First-principles data

Al4Ni5Si (space group P4/mmm) was studied in DFT (PBEsol), where its incompressibility equals 179 GPa. Within DFT (PBEsol), RuTi3 (space group Cmcm) is found to have an incompressibility of 161 GPa. Within PET-OMAD-S (machine-learned potential), As3CdIn2PSi (space group Cm) is found to have an incompressibility of 62 GPa. Within DFT (PBEsol), HfMo2N4Nb (space group P3m1) is found to have an incompressibility of 331 GPa. AlGaInSb3 (space group Cm) was studied in MACE-MPA-0 (machine-learned potential), where its incompressibility equals 47 GPa. CrGaMn2 (space group Fm-3m) was studied in DFT (PBEsol) (remark: doubtful), where its incompressibility equals 224 GPa. Within DFT (r2SCAN), stannite CdCu2GeSe4 (space group I-42m) is found to have an incompressibility of 64 GPa. BiF4Fr2H2Na (space group I4/mmm) was studied in DFT (PBEsol), where its incompressibility equals 28 GPa. PdNiIn2 (space group Fm-3m) was studied in PET-OMAD-S (machine-learned potential), where its incompressibility equals 127 GPa. Al2BaC2 (space group P-3m1) was studied in PET-OMAD-S (machine-learned potential), where its incompressibility equals 104 GPa. Within DFT (PBEsol), CuHgNaSSe3Si (space group P1) is found to have an incompressibility of 45 GPa. Al5Zn3 (space group R-3m) was studied in MACE-MPA-0 (machine-learned potential), where its incompressibility equals 71 GPa. GeMn2Pt (space group P4/mmm) was studied in HSE12, where its incompressibility equals 111 GPa. Within DFT (PBEsol), Br2Cl2KPdRb (space group P2/m) is found to have an incompressibility of 12 GPa. CsCl-type InNi was studied in DFT (PBEsol), where its incompressibility equals 138 GPa. Within DFT (PBEsol), Al5PdY (space group P4/mmm) is found to have an incompressibility of 96 GPa. Within DFT (PBEsol), N4ScV3 (space group Cmmm) is found to have an incompressibility of 306 GPa. AlPtSr2 (space group Amm2) was studied in PET-MAD-S 1.6 (machine-learned potential), where its incompressibility equals 39 GPa. Within DFT (PBEsol), As4Bi3O16Sc (space group P2) is found to have an incompressibility of 127 GPa. Within PET-OMAD-S (machine-learned potential), HfP2ScV2 (space group I4mm) is found to have an incompressibility of 160 GPa. Within MACE-MPA-0 (machine-learned potential), Na2Li2ZrO4 (space group C2/m) is found to have an incompressibility of 61 GPa. Within PET-MAD-S 1.6 (machine-learned potential), Zr4RuAlN2 (space group P-6m2) is found to have an incompressibility of 159 GPa. Cd2Mg2STe3 (space group Pmm2) was studied in PET-OMAD-S (machine-learned potential), where its incompressibility equals 41 GPa. GaLi2LuS4 (space group I-4) was studied in PET-OMat-S (machine-learned potential), where its incompressibility equals 38 GPa.